## 4H-carborundum, substitutional rhodium impurity at the silicon site, 4H polytype, charge 0, spin 1/2, on the hexagonal site of Si, about Cs symmetry, nucleus: C with 4 Si at 1.88 to 1.89 Å, 4.77 Å from the atom with the most spin, mean of 2 alike
HSE06 results
smallest-magnitude principal value of the ¹³C hyperfine tensor: 9.70 MHz
intermediate-magnitude principal value of the ¹³C hyperfine tensor: 9.74 MHz
A(¹³C) principal value (largest in magnitude): 13.8 MHz
core-polarization contribution to the ¹³C isotropic hyperfine coupling constant: -1.22 MHz